With GGA-PBE, we obtain for Ta2BeB in Amm2, #38 a magnetic moment of 0.00 μB/atom.
Calculations on Li2CuAlP2 in P-4m2, #115 with r²SCAN yield a V/N of 14.8 Å³/atom.